Task: estimate the PBEsol result for Hf5Nb3C8 (#123) ((100) in-plane biaxial strain of +1.5%).
Answer: lattice parameter c 18.45 Å, ρ_calc 10.96 g/cm³, mean NN distance 2.263 Å, minimum first-shell distance around Nb 2.236 Å, maximum distance from Nb to its first-shell neighbors 2.281 Å and ε_⊥ (normal to the (100) plane) -0.785 %

Task: estimate the rigid-ion Morse (force field) result for K2NiF4-type Sr2ZrO4 (remark: without LO-TO splitting).
Answer: highest phonon wavenumber at q = 0 (without LO–TO splitting) 916 cm^-1

Task: estimate the PBEsol result for ordered In0.5Al1.5O3 (#8) ((100) in-plane biaxial strain of -2.25%).
Answer: m_h* (harmonic average over directions) 2.961 m0, E(ε) − E(0) 10.15 meV/atom and mean in-plane stress (negative in compression) -6.751 GPa

Q: What does PBE give for face-centered cubic nickel?
A: The total magnetic moment per atom is 0.7 μB/atom.
Measurements on Ni (Fm-3m) find a saturation moment per atom of 0.606 μB (extrapolated to 0 K).